{"formula": "AsSb3Te6", "sg": "#26", "xc": "r2SCAN+rVV10", "ΔH_f [eV/atom]": -0.06}
{"formula": "C2H4O2SeS", "sg": "#7", "xc": "r2SCAN+rVV10", "ΔH_f [eV/atom]": -0.32}
{"formula": "Fe2(C2O4)(HPO4)2·2H2O", "sg": "#2", "xc": "r2SCAN+U+rVV10", "ΔH_f [eV/atom]": -1.62}
{"formula": "GaNNb3", "sg": "#63", "xc": "r2SCAN", "ΔH_f [eV/atom]": -0.81}
{"formula": "Rh4GeAs3", "sg": "Pm", "xc": "r2SCAN", "ΔH_f [eV/atom]": -0.57}
{"formula": "Li4Ni3Sn5O16", "sg": "P1", "xc": "HSE06", "ΔH_f [eV/atom]": -1.66}
{"formula": "CuHf2Pd3", "sg": "#99", "xc": "r2SCAN", "ΔH_f [eV/atom]": -0.70}
{"formula": "BaSrTi2O6", "sg": "Fm-3m", "xc": "r2SCAN", "ΔH_f [eV/atom]": -3.40}
{"formula": "ureyite (CrNaO6Si2)", "xc": "HSE06", "ΔH_f [eV/atom]": -2.67}
{"formula": "Y2MnCo2", "sg": "Cmce", "xc": "r2SCAN", "ΔH_f [eV/atom]": -0.06}
{"formula": "GaHo6Ni2", "sg": "#71", "xc": "r2SCAN", "ΔH_f [eV/atom]": -0.40}
{"formula": "Zr5InPb3", "sg": "P63/mcm", "xc": "r2SCAN", "ΔH_f [eV/atom]": -0.41}
{"formula": "BaCaSb4", "sg": "Pm", "xc": "r2SCAN+rVV10", "ΔH_f [eV/atom]": -0.81}
{"formula": "Ga3AlO6", "sg": "P-1", "xc": "HSE06", "ΔH_f [eV/atom]": -2.25}
{"formula": "AgMg2Pd", "sg": "#123", "xc": "r2SCAN", "ΔH_f [eV/atom]": -0.47}
{"formula": "AsCHf2", "sg": "#194", "xc": "r2SCAN", "ΔH_f [eV/atom]": -1.10}
{"formula": "CaFeLaMoO6", "sg": "#7", "xc": "r2SCANh", "ΔH_f [eV/atom]": -2.74}
{"formula": "O2PbZr2", "sg": "#139", "xc": "r2SCAN+rVV10", "ΔH_f [eV/atom]": -2.33}
{"formula": "CaCo2Si3", "sg": "I4/mmm", "xc": "r2SCAN", "ΔH_f [eV/atom]": -0.37}
{"formula": "O3Y2", "sg": "#167", "xc": "r2SCAN", "ΔH_f [eV/atom]": -3.82, "observed": "O3Y2 (α, Ia-3): formation enthalpy -1905.4 kJ/mol (298 K)"}
{"formula": "Ca16Cr15O48Ta", "sg": "#2", "xc": "r2SCAN+U", "ΔH_f [eV/atom]": -2.71}
{"formula": "Al9Ni2Sr", "sg": "#191", "xc": "r2SCAN", "ΔH_f [eV/atom]": -0.39}
{"formula": "Be2CuGaS4", "sg": "#121", "xc": "r2SCAN+rVV10", "ΔH_f [eV/atom]": -0.95}
{"formula": "Y4TeS2", "sg": "R-3m", "xc": "r2SCAN+rVV10", "ΔH_f [eV/atom]": -1.76}